Simulation summary

When the point defect Ga$_{Hf}$ in ordered Hf$_{0.5}$Zr$_{0.5}$O$_{2}$ (space group P$\bar{1}$, #2) (ordered alloy, under the most favorable growth conditions for the defect, Δμ_Ga = -3.57 eV and Δμ_Hf = -9.21 eV relative to the elemental phases) is calculated with r2SCAN with HSE06 band edges (remark: not checked against measurements), the energy of formation for net charge -1 with the electron chemical potential at the VBM is 3.50 eV and the E$_{form}$ (E$_{F}$ at midgap) is 0.81 eV.